PBEsol gives Au₂CuSn₃ [#182] a bulk modulus of 93 GPa.

PET-MAD-S 1.6+D3(BJ) (machine-learned potential) gives W2S2TeSe [Imm2] a bulk modulus of 53 GPa.

r2SCAN gives BrCsI₂K₂ [#65] a bulk modulus of 11 GPa.

PBEsol predicts that AlAs₂Ga₂N [#8] has a bulk modulus of 91 GPa.

PET-OMat-S (machine-learned potential) predicts that Au₂BaGa₂ [#139] has a bulk modulus of 56 GPa.

SevenNet-0 (machine-learned potential) predicts that NiScTi [#189] has a bulk modulus of 109 GPa.

PBEsol predicts that Ba₂Ga₇Mg [#115] has a bulk modulus of 51 GPa.

PBEsol gives Cl₆NbRb [#148] a bulk modulus of 10 GPa.

MEAM (force field) predicts that Ni₄Pd₃ [#160] has a bulk modulus of 188 GPa.

PET-OMat-S (machine-learned potential) predicts that Mg2BeHg9S6Te6 [Cm] has a bulk modulus of 40 GPa.

MACE-MPA-0 (machine-learned potential) predicts that AgAlSiSe4 [I-4] has a bulk modulus of 33 GPa.

PBEsol gives ScAgTe2O8 [Cmmm] a bulk modulus of 145 GPa.

PET-MAD-S 1.6 (machine-learned potential) gives Ca₂InMg₃Zn [#2] a bulk modulus of 34 GPa.

PET-OMAD-S+D3(BJ) (machine-learned potential) gives Cs4Sn2Br3ClI4 [C2/m] a bulk modulus of 17 GPa.

LDA predicts that MoNbW₂ [#225] has a bulk modulus of 294 GPa.

SevenNet-l3i5+D3(BJ) (machine-learned potential) gives MgZn5STe5 [Pm] a bulk modulus of 51 GPa.

SevenNet-l3i5 (machine-learned potential) predicts that LaAuO3 [P21/m] has a bulk modulus of 92 GPa.

PBEsol predicts that AsFe₃ [#221] has a bulk modulus of 56 GPa.

r2SCAN predicts that Sr5N2S2 [C2/m] has a bulk modulus of 52 GPa.

HSE06 gives AuCs₃O [#194] a bulk modulus of 7 GPa.

PBEsol predicts that Cs₂Pt₃S₄ [#69] has a bulk modulus of 25 GPa.

r2SCAN predicts that Sc4AsP2Se [P4/mmm] has a bulk modulus of 98 GPa.

SevenNet-l3i5 (machine-learned potential) gives Al₅Co₂Cu₂Ru [#38] a bulk modulus of 165 GPa.

PET-OMat-S (machine-learned potential) predicts that AlNiS₂ [#122] has a bulk modulus of 86 GPa.